First-principles data

r²SCAN gives Ti₂Ir₂SiGe [P6̄m2] an atomic volume of 14.6 Å³/atom. Stillinger-Weber (force field) gives ZnCd₃STe₃ [R3m] an atomic volume of 30.0 Å³/atom. GGA-PBEsol gives Zr₃AlN [Cmcm] an atomic volume of 17.1 Å³/atom. r²SCAN gives Rb₂Li₄Ac₂Bi₃Sb [Cm] an atomic volume of 33.4 Å³/atom. PET-OMAD-S+D3(BJ) (machine-learned potential) gives SiGe₄C₃ [I4̄2m] an atomic volume of 13.7 Å³/atom. LDA predicts that NaIn₂I₃ [Immm] has an atomic volume of 35.8 Å³/atom. GGA-PBEsol predicts that La3Ag2NiGaSn2 [Amm2] has an atomic volume of 23.1 Å³/atom. r²SCAN predicts that Y₂Pd₁₂BiSb [I4/mmm] has an atomic volume of 17.0 Å³/atom. GGA-PBEsol gives CaMnOS [Cmc2₁] (remark: not the ground state) an atomic volume of 17.8 Å³/atom. r²SCAN gives Sr₂BiSbO₆ [R3] an atomic volume of 15.6 Å³/atom. GGA-PBEsol gives Hf₄CuZn [P4/mmm] an atomic volume of 18.5 Å³/atom. PET-MAD-S 1.6 (machine-learned potential) predicts that Hf6CN5 [Cmmm] has an atomic volume of 11.8 Å³/atom. r²SCAN gives TaMn₅Al₄ [P4/mmm] (remark: doubtful) an atomic volume of 14.4 Å³/atom. GGA-PBEsol gives AlZrSe [P4/nmm] an atomic volume of 20.1 Å³/atom. r²SCAN gives MgHfAs₂ [R3m] an atomic volume of 20.9 Å³/atom. SevenNet-l3i5 (machine-learned potential) gives Sr5MgSn2O [Cm] an atomic volume of 30.5 Å³/atom.